Calculations on CdScSbS (space group R3m) with PBEsol yield a minimum optical phonon frequency ω_min at the Γ point (imaginary modes negative) of 25.87 cm^-1. Calculations on GaB3N3As (space group P3m1) with PBEsol yield a minimum optical phonon frequency ω_min at the Γ point (imaginary modes negative) of 108.0 cm^-1. With PBEsol, we obtain for HfTa2C (space group Cmmm) a minimum optical phonon frequency ω_min at the Γ point (imaginary modes negative) of 108.3 cm^-1. With MACE-MPA-0 (machine-learned potential), we obtain for Ca2Cd4Zn3Ga (space group P-4m2) a minimum optical phonon frequency ω_min at the Γ point (imaginary modes negative) of 27.13 cm^-1. With PBEsol, we obtain for ordered Ta0.5Nb0.5W3 (space group Cmmm) a minimum optical phonon frequency ω_min at the Γ point (imaginary modes negative) of 145.2 cm^-1. With PET-OMat-S (machine-learned potential), we obtain for Nb3ZrBi2P2 (space group P3m1) a minimum optical phonon frequency ω_min at the Γ point (imaginary modes negative) of 66.09 cm^-1. Calculations on Sr4ZnSi3 (space group Pmm2) with MACE-MPA-0 (machine-learned potential) yield a minimum optical phonon frequency ω_min at the Γ point (imaginary modes negative) of 49.33 cm^-1. With PBEsol, we obtain for ZrAgAl (space group P-62m) a minimum optical phonon frequency ω_min at the Γ point (imaginary modes negative) of 91.96 cm^-1. Calculations on NbAuGa (space group P63/mmc) with PET-MAD-S 1.6 (machine-learned potential) yield a minimum optical phonon frequency ω_min at the Γ point (imaginary modes negative) of 17.44 cm^-1. With PBEsol, we obtain for TaCo4Cu (space group F-43m) a minimum optical phonon frequency ω_min at the Γ point (imaginary modes negative) of 113.6 cm^-1. With PBEsol, we obtain for CoCu7 (space group Fm-3m) (remark: not the ground state) a minimum optical phonon frequency ω_min at the Γ point (imaginary modes negative) of 126.0 cm^-1. Calculations on Mn7Ru (space group Im-3m) with HSE06 (remark: doubtful) yield a minimum optical phonon frequency ω_min at the Γ point (imaginary modes negative) of -36.16 cm^-1. With MACE-MPA-0 (machine-learned potential), we obtain for MnFe2MgN (space group P4/mmm) a minimum optical phonon frequency ω_min at the Γ point (imaginary modes negative) of 110.7 cm^-1. With HSEsol, we obtain for Zr6RuGa2 (space group P-62m) a minimum optical phonon frequency ω_min at the Γ point (imaginary modes negative) of 103.3 cm^-1. Calculations on CdMg5SSe5 (space group P3m1) with PET-MAD-S 1.6 (machine-learned potential) yield a minimum optical phonon frequency ω_min at the Γ point (imaginary modes negative) of 30.99 cm^-1. With PET-OMat-S (machine-learned potential), we obtain for TaVW6 (space group Cmmm) a minimum optical phonon frequency ω_min at the Γ point (imaginary modes negative) of 133.9 cm^-1. With PET-OMat-S (machine-learned potential), we obtain for YZn2Sn2 (space group P4/nmm) (remark: doubtful: it relaxed to a cell whose proportions differ from the given one's by over 8%) a minimum optical phonon frequency ω_min at the Γ point (imaginary modes negative) of -48.13 cm^-1. With PBEsol, we obtain for CaZn2O3 (space group P3m1) a minimum optical phonon frequency ω_min at the Γ point (imaginary modes negative) of 53.67 cm^-1. Calculations on MgCdPbSnTe4 (space group P2/m) with MACE-MPA-0 (machine-learned potential) yield a minimum optical phonon frequency ω_min at the Γ point (imaginary modes negative) of 30.87 cm^-1. With EAM (force field), we obtain for elemental ruthenium (Ru) (-1.6% biaxial strain in the (0001) plane) a minimum optical phonon frequency ω_min at the Γ point (imaginary modes negative) of 145.8 cm^-1. With PET-MAD-S 1.6 (machine-learned potential), we obtain for Ga2AlAsSe3 (space group Cm) a minimum optical phonon frequency ω_min at the Γ point (imaginary modes negative) of 51.90 cm^-1. Calculations on SrNiO3 (space group P63mc) with PET-OMat-S (machine-learned potential) yield a minimum optical phonon frequency ω_min at the Γ point (imaginary modes negative) of 79.49 cm^-1. Calculations on CuCo3 (space group P-6m2) with MACE-MPA-0 (machine-learned potential) yield a minimum optical phonon frequency ω_min at the Γ point (imaginary modes negative) of 86.39 cm^-1. With PBEsol, we obtain for AgSbS2 (space group P4mm) a minimum optical phonon frequency ω_min at the Γ point (imaginary modes negative) of 12.73 cm^-1. Calculations on K2HgCl4 (space group C2/m) with r2SCAN yield a minimum optical phonon frequency ω_min at the Γ point (imaginary modes negative) of 32.92 cm^-1. Calculations on TaCr5 (space group Cmmm) with PET-OMat-S (machine-learned potential) yield a minimum optical phonon frequency ω_min at the Γ point (imaginary modes negative) of 139.0 cm^-1. Calculations on Al5Zn (space group Pmma) with PBEsol yield a minimum optical phonon frequency ω_min at the Γ point (imaginary modes negative) of 68.68 cm^-1. Calculations on Ca3NiN2O (space group P4/mmm) with SevenNet-l3i5 (machine-learned potential) (remark: not the ground state) yield a minimum optical phonon frequency ω_min at the Γ point (imaginary modes negative) of 117.3 cm^-1. Calculations on UMo4C4 (space group I4/m) with r2SCAN yield a minimum optical phonon frequency ω_min at the Γ point (imaginary modes negative) of 102.2 cm^-1. With SevenNet-0+D3(BJ) (machine-learned potential), we obtain for BaAgSbO4 (space group P-42c) a minimum optical phonon frequency ω_min at the Γ point (imaginary modes negative) of 17.29 cm^-1. Calculations on V3Co4Ge2Si2 (space group Immm) with MACE-MPA-0 (machine-learned potential) yield a minimum optical phonon frequency ω_min at the Γ point (imaginary modes negative) of 86.44 cm^-1. With r2SCAN+D3(BJ), we obtain for ordered MoS0.5Se1.5 (space group P3m1) (-1.5% biaxial strain in the (0001) plane) a minimum optical phonon frequency ω_min at the Γ point (imaginary modes negative) of 27.99 cm^-1.